Simulation summary

Crystal, Space group, Case, Theory, Remark, Result
NaSr2AsI2, P-3m1, -, r2SCAN meta-GGA, -, total magnetic moment per atom 0.00 Bohr magnetons per atom
Sc₃Co₂Al, Fd3̄m, -, r2SCAN meta-GGA, -, bulk modulus K 78 GPa
Co₆Ir, P6₃/m, -, r2SCAN meta-GGA, -, ΔE_f 0.02 eV per atom
SrV₄N₄, I4/m, -, r2SCAN meta-GGA, -, rigidity modulus 111 GPa; modulus of elasticity in tension 282 GPa
CoPd₄B, C2/m, "double counting: fixed, bands: pbesol, kelvin: 600", PBEsol+DMFT at 600 K with a fixed double counting, -, magnetic-ion share of the DMFT DOS at the gap edge where that share is smaller (0 if gapless or if a wide band sets the gap) 0.00 %
NiPd₅B(010) surface, Cm, -, r2SCAN meta-GGA, -, E_vac − E_F 4.49 eV
Mn₈Si, P2₁/m, -, r2SCAN meta-GGA, -, max. atomic moment 3.62 μB; magnetic polarization J 0.12 T; absolute DOS spin polarization at E_F 29 %
Mg₂InO₄, P1, -, r2SCAN meta-GGA, -, cell volume per atom 11.0 Å³ per atom
Fe₃NiPd₄Al₈, Pm3̄m, -, r2SCAN+rVV10, -, cell volume per atom 13.0 Å³ per atom
B₂₄As₃P, R3m, -, r2SCAN+rVV10, -, cell volume per atom 9.1 Å³ per atom
AlBO₃ (aluminium orthoborate), C2/c, -, a fit to the RPA's screening (on r2SCAN's bands), -, reciprocal screening length 1.58 Å⁻¹
FeMoF₆(001) surface, P2/c, -, r2SCAN+U, -, γ_surf 0.71 J m-2
CdBr₂Cl₃(011̄) surface, P1, -, r2SCAN+rVV10, -, γ_surf 0.21 J m-2
RhTiS₃, P3̄1m, -, r2SCAN+rVV10, -, mass per unit volume 4.79 g/cm3; E_hull (compound itself excluded from the hull) 88 meV/atom; cohesive energy per atom 5.07 eV per atom; DOS at the Fermi level 0.52 per eV per atom
Li2Zn4Co2Mn3TiO16, P21, element: Li, r2SCAN+U, -, calculated E_g of the Li-free host 1.37 eV
Ba₆Bi₂O₁₁(001) surface, P1, -, r2SCAN meta-GGA, may be polar, γ_surf 0.66 J m-2
Ca₂GaSnN₃, Cm, -, r2SCAN meta-GGA, -, mass per unit volume 4.74 g/cm3; E_hull (compound itself excluded from the hull) 48 meV/atom; cohesive energy per atom 4.25 eV per atom
Cu₉Ta₁₀F₆₀, P1̄, -, r2SCAN+U, -, E_hull (compound itself excluded from the hull) 22 meV/atom; DOS at the Fermi level 0.14 per eV per atom
SrCoSb₂S₅, C2/c, -, r2SCAN meta-GGA, -, mass per unit volume 4.41 g/cm3; E_hull (compound itself excluded from the hull) 119 meV/atom; cohesive energy per atom 3.67 eV per atom
Fe₃GaO₆, R3̄m, -, r2SCAN+U, -, ΔE_f -1.70 eV per atom
CoSc₂VN₄, C2/m, -, r2SCAN meta-GGA, -, mass per unit volume 4.64 g/cm3; E_hull (compound itself excluded from the hull) 198 meV/atom; cohesive energy per atom 5.81 eV per atom; DOS at the Fermi level 0.02 per eV per atom
KCr₂OsO₆, P6₃22, -, r2SCAN+U, -, rigidity modulus 27 GPa; modulus of elasticity in tension 70 GPa
Rb₄CaCr₃Cl₁₂, R3̄, -, r2SCAN+rVV10, -, max. atomic moment 3.44 μB; magnetic polarization J 0.27 T; energy gain of the FM state over the most stable alternative spin configuration 31 meV per magnetic atom
Nb₂W₃Mo₄, P3̄m1, -, r2SCAN meta-GGA, -, ΔE_f -0.10 eV per atom
Ti8OsCu2Te, C2/m, element: Cu, "r2SCAN+rVV10, harmonic", -, "softest optical mode frequency at the Γ point (r2SCAN, negative for an unstable mode) 65 cm⁻¹; r2SCAN maximum zone-center phonon frequency without the nonanalytic correction 333 cm⁻¹; r2SCAN minimum phonon frequency ω_min over cell-doubling modes (< 0 if imaginary) 49 cm⁻¹; phonon ω_min (r2SCAN, negative if imaginary, else 0) 0 cm⁻¹; maximum phonon frequency (r2SCAN) 342 cm⁻¹; phonon DOS centroid (r2SCAN) 191 cm⁻¹"
Fe₂PdS₄, Cmmm, -, r2SCAN+rVV10, -, ΔE_f -0.45 eV per atom
Be2PN3, Cmc21, -, HSE06 hybrid DFT, -, calculated band gap E_g 6.33 eV
SrY2Te4, C2/m, -, r2SCAN+rVV10, -, mass per unit volume 5.05 g/cm3; E_hull (compound itself excluded from the hull) 9 meV/atom; cohesive energy per atom 4.73 eV per atom
NaBaAlWO6, P63mc, (10-10) surface, r2SCAN meta-GGA, -, valence band maximum below the vacuum level 4.80 eV
Cu₂BeO₄, Pnma, -, r2SCAN meta-GGA, -, cell volume per atom 8.8 Å³ per atom
CrVSbTe₃, Pnma, -, r2SCAN+rVV10, -, cell volume per atom 25.9 Å³ per atom
MgNi₂Bi, P4/mmm, -, r2SCAN+rVV10, -, cell volume per atom 15.6 Å³ per atom